First-principles data

Calculations on Sc2RuNi (Fm-3m) with PET-OMat-S (machine-learned potential) yield a volume of 16.2 Å³/atom.

With rVV10, we obtain for VSnSe4 (C2/m) a magnetic moment per atom of 0.18 Bohr magnetons per atom.

With HSE06+D3(BJ), we obtain for a gallium atom occupying a germanium lattice site (Ga_{Ge}) (site 2 of 2) in GeNO2 (Pm) (1 out of 8) a computed largest gap near E_F of 3.841 eV, a computed energy of the lowest unoccupied state relative to the highest occupied state of 0.688 eV, a net spin magnetic moment per cell of 1 Bohr magnetons and a maximum spin magnetic moment on a single atom of 0.629 Bohr magnetons.

With HSE, we obtain for V3Ga2C (P4132) a computed energy of the lowest unoccupied state relative to the highest occupied state of 0.000 eV.

With EAM (force field), we obtain for a (1 0 0)-oriented surface of Au3Ag5 (I-4m2) (film thickness 8.1 Å) a surface energy γ of 1.01 J/m^2.

With r²SCAN, we obtain for a (1 0 0)-oriented surface of NbRhNi (Amm2) (film thickness 5.8 Å) a surface energy γ of 2.48 J/m^2.

Calculations on Ca2CdI6 (C2/m) with rVV10 yield an electron effective mass m* of 0.31 m0.

With HSE, we obtain for neutral antisite niobium on the tungsten sublattice (Nb_{W}) in NbW2Mo5 (I4/mmm) (simulation box of 32 atoms) a mean density of states in a window of roughly ±0.4 eV centred on E_F of 0.386 states/eV per atom.

With AM05, we obtain for lanthanum sesquioxide (R-3c) an elastic modulus C44 of 43.89 GPa, a Poisson's ratio (Voigt–Reuss–Hill average) of 0.316, an aggregate compressional wave velocity V_P of 5.190 km s⁻¹, a polycrystalline shear wave velocity of 2.689 km s⁻¹ and a Debye temperature Θ_D from the average sound velocity of 345.8 K. As measured, La2O3 (P-3m1) has a Debye temperature of 433 K.

With HSE, we obtain for the (001) surface of V2Ni3 (Cmcm) (8.2 Å film) (remark: doubtful: it includes the strain energy of another functional's geometry) a surface energy γ of 2.30 J/m^2.

Calculations on La4NiPt5Mn2Si8 (Fmm2) with r²SCAN yield a mean bond length at the Pt site for 4-fold coordination of 2.488 Å.

Calculations on a neutral Y vacancy (5-fold site) in Y8CTe3S3 (R-3m) (30-atom cell, from the pure elements) with HSE (remark: doubtful: it includes the strain energy of another functional's geometry) yield an E_form of 1.96 eV.

Calculations on ZnHg2BiI3 (Pm) with rSCAN (remark: doubtful: it includes the strain energy of another functional's geometry) yield an alloy formation enthalpy from the Pm parent compounds Hg3BiI3 and Zn3BiI3 of 15.23 meV atom⁻¹.

With r²SCAN, we obtain for a (1 1 0)-oriented surface of L21 TiCo2Al (film thickness 4.1 Å) (remark: doubtful) a workfunction of 4.35 eV.

Calculations on Ta4Mo2Zn3Ga (Amm2) with BLYP (remark: doubtful: it includes the strain energy of another functional's geometry) yield an enthalpy of formation of 0.07 eV per atom.

Calculations on a (11-20)-oriented surface of RbNbCl6 (R-3) (film thickness 9.4 Å) with MS0 (remark: doubtful: it includes the strain energy of another functional's geometry) yield a surface energy γ of 0.04 J/m^2.